Simulation summary

According to Stillinger-Weber (force field), tetragonal ordered Hg0.2Cd0.8Te [I-4, No. 82] (remark: without LO-TO splitting) has a highest zone-center phonon frequency of 200 cm-1.

According to MACE-MPA-0 (machine-learned potential), Mg3ZnSe4 [C2/m] (remark: without LO-TO splitting) has a highest zone-center phonon frequency of 283 cm-1.

According to PBEsol, cubic ZrRu3C [Pm-3m, No. 221] (at 2 GPa) (remark: without LO-TO splitting) has a highest zone-center phonon frequency of 555 cm-1.

According to PET-OMat-S (machine-learned potential), cubic YAu2Tl [Fm-3m, No. 225] (remark: without LO-TO splitting) has a highest zone-center phonon frequency of 92 cm-1.